Computed values

Formula	Symmetry	System	Method	Remark	Result	lab value
monoclinic Cs2H2Te	C2/c, #15	ε_biax = -1% in the (010) plane	DFT (LDA)	-	volume 31.4 Å³ per atom	-
Hf5Ti3W6	Pm	-	PBEsol+DMFT	-	calculated bandgap 0.00 eV	-
monoclinic sodium antimony disulfide	C2/c, #15	-	DFT (PBEsol)	-	isotropic shear modulus μ (Hill approximation) 17.38 GPa; E_Hill 43.29 GPa; isotropic Poisson ratio (VRH) 0.245; longitudinal sound velocity v_l (polycrystalline) 3.697 km/s; S-wave velocity of the polycrystalline material 2.147 km/s	-
hexagonal AlAuSc	P-62m, #189	-	optPBE-vdW	-	electronic density of states near the Fermi level (within about 0.2 eV) 0.348 states/eV per atom	-
hexagonal iron(II) sulfide	P-6m2, #187	external pressure of 12 GPa	DFT (LDA)	not the ground state; doubtful	magnetocrystalline anisotropy energy E_MCA (positive favors an easy axis) 0.099 meV/atom; K_u 1.441 MJ/m³; orbital moment m_orb of the most strongly magnetic element 0.029 μB	FeS (NiAs type, P63/mmc) at ambient pressure: magnetic anisotropy constant 0.01 MJ/m³
Te2O2SeS	Pm	+2% biaxial strain in the (001) plane	LDA (VWN)	-	calculated smallest valence-to-conduction band gap at the same k-point 1.373 eV	-
rhombohedral IrCoGeSi3	R3m, #160	-	DFT (r2SCAN)	-	formation energy per atom -0.35 eV per atom	-
Sr2CaGa2As4	C2/m	-	vdW-DF	doubtful: it includes the strain energy of another functional's geometry	formation energy per atom -0.91 eV per atom	-
TaNi3	Pmmn	-	PBEsol+DMFT	-	highest long-lived on-site d-electron moment in the paramagnetic (PM) phase 0.058 μB; largest instantaneous d-shell moment m_inst 1.036 μB; quasiparticle mass renormalization 1.262	-
orthorhombic C3H7NO2Te	P212121, #19	-	r²SCAN+D3(BJ)-ATM	-	calculated smallest valence-to-conduction band gap at the same k-point 3.699 eV	-
trigonal Zn3Hg2MgTe6	P3m1, #156	ε_biax = -3.6% in the (10-10) plane	DFT (r2SCAN)	-	effective mass of electrons 0.08 mₑ	-
cubic Rh3Cr	Pm-3m, #221	FM configuration	hybrid DFT (HSE06)	-	electronic density of states near the Fermi level (within about 0.4 eV) 0.696 states/eV per atom; spin polarisation near the Fermi level 17.82 %; largest on-site spin moment 3.078 μB	-
monoclinic CoTeBr	P21/m, #11	-	B3LYP	-	calculated smallest valence-to-conduction band gap at the same k-point 2.140 eV	-
Zr9Pd11	I4/m	at 4 GPa	DFT (PBEsol)	-	electronic density of states near the Fermi level (within about 0.4 eV) 0.856 states/eV per atom	-
orthorhombic Ni3Ti2	Cmcm, #63	+1% axial strain in the [100] direction	MEAM (force field)	doubtful: it relaxed to a cell whose proportions differ from the given one's by over 8%	strain energy per atom 0.258 meV/atom; σ_uniaxial (tensile > 0) 0.622 GPa	-
orthorhombic Al2InCo	Cmcm, #63	-	MACE-MPA-0 (machine-learned potential)	doubtful: it relaxed to a cell whose proportions differ from the given one's by over 8%	lowest optical phonon frequency at Γ (imaginary shown as negative) 79.66 1/cm	-